Simulation summary

r2SCAN run on Be3(AsO4)2·2H2O in C2/c finished: total (electronic + ionic) dielectric constant = 6
r2SCAN and HSE06 run on AgF2O6S2 in P21/c finished: total (electronic + ionic) dielectric constant = 5
r2SCAN run on Ho2O4SSi in Pbcm finished: total (electronic + ionic) dielectric constant = 16
r2SCAN+U and HSE06 run on InO6Sr2W in P21/c finished: total (electronic + ionic) dielectric constant = 20
r2SCAN and HSE06 run on FO7RuTa2 in Cmmm finished: total (electronic + ionic) dielectric constant = 113
r2SCAN run on AlBiCa2O6 in P21/c finished: total (electronic + ionic) dielectric constant = 17
r2SCAN run on CsO5SeV in P21 finished: total (electronic + ionic) dielectric constant = 8
r2SCAN+U+rVV10 and PBEsol+U run on Br3KMn in Pnma finished: total (electronic + ionic) dielectric constant = 8
r2SCAN and r2SCAN+rVV10 run on Ba2Ca2BiAsO in I4mm finished: total (electronic + ionic) dielectric constant = 21
r2SCAN run on AgF6MgSc in P-31c finished: total (electronic + ionic) dielectric constant = 6
r2SCAN+rVV10 and PBEsol+U run on CoCsHoSe3 in Cmcm finished: total (electronic + ionic) dielectric constant = 13
r2SCAN run on Al2Cs2O9P2 in P-1 finished: total (electronic + ionic) dielectric constant = 6
r2SCAN+rVV10 and HSE06 run on NbP2Se6 in P1 finished: total (electronic + ionic) dielectric constant = 13
r2SCAN+U+rVV10 and HSE06 run on F8FeSb2 in P-1 finished: total (electronic + ionic) dielectric constant = 12
PBEsol+U run on infinite-layer SrCuO2 in P4/mmm finished: total (electronic + ionic) dielectric constant = 17
r2SCAN run on F2Mg in Pa-3 finished: total (electronic + ionic) dielectric constant = 9 [measured: F2Mg (P42/mnm): static permittivity 5.5]
r2SCAN run on Ca5P8 in C2/m finished: total (electronic + ionic) dielectric constant = 16
r2SCAN and r2SCAN+rVV10 run on AsGaGeS in P3m1 finished: total (electronic + ionic) dielectric constant = 10
r2SCAN and HSE06 run on CuZnP4O12 in C2/c finished: total (electronic + ionic) dielectric constant = 7
r2SCAN run on CdRh2O4 in Fd-3m finished: total (electronic + ionic) dielectric constant = 11
r2SCAN run on Ca2BiSbO6 in R3 finished: total (electronic + ionic) dielectric constant = 18
r2SCAN+U and HSE06 run on CrO5SrV in C2/c finished: total (electronic + ionic) dielectric constant = 11
r2SCAN run on calcite-type BO3Sc finished: total (electronic + ionic) dielectric constant = 13
r2SCAN and r2SCAN+rVV10 run on Al7Te10 in R32 finished: total (electronic + ionic) dielectric constant = 9